Simulation summary

Crystal & System & Method & Remark & Reaction energy of the ligand uptake step [eV] \\
\hline
α-phase PdCl2(110) & reaction Pd* + CO(g) → Pd(CO)* at a top Pd atom (originally bonded to 4 Cl), lateral cell area of 1.55 nm² & rev-vdW-DF2//r²SCAN+rVV10 & not checked against measurements & -0.29 \\
α-AlF3(01-12) decorated with a single added AlF3 unit & reaction Al* + F* + CH4(g) → Al(CH3)* + HF(g) at the added Al atom (originally bonded to 5 F), lateral cell area of 1.92 nm² & RPBE//r²SCAN+rVV10 & not checked against measurements & 1.71 \\